HSE06 gives H in an interstitial position in amorphous In-Ga-Sn-Zn oxide (In:Ga:Sn:Zn = 2:1:1:2) (145-atom sample no. 6) (remark: a learned potential made the glass; the activation energy is too high, to judge by measurements on In-Ga-Zn oxides) a long-range migration barrier from the lowest-energy site, charge state +1 of 1.66 eV.